Computed values

At the HSE06 hybrid DFT level, substitutional tungsten on the aluminum site (WAl) in ordered In0.5Al0.5P (P-4m2) shows a shortest W–P separation, defect charge +2 of 2.34 angstrom, an off-centre displacement of the W atom at charge +2 of 0.01 angstrom, a shortest W–P separation, defect charge +1 of 2.37 angstrom, an off-centre displacement of the W atom at charge +1 of 0.00 angstrom, a shortest W–P separation, defect charge 0 of 2.37 angstrom and an off-centre displacement of the W atom at charge 0 of 0.01 angstrom.